Simulation summary

## w-AlN, V<sub>Al</sub>-Zr<sub>Al</sub> associate, charge -1, spin 1/2, about C1 symmetry, nucleus: Al with 4 N at 1.87 to 1.89 Å, 1.87 Å from the atom with the most spin
HSE06 results
remark: the isotropic part lacks core polarization
principal ²⁷Al hyperfine value (smallest in size): -26.9 MHz
principal ²⁷Al hyperfine value (middle in size): -30.5 MHz
principal ²⁷Al hyperfine value (largest in size): -31.2 MHz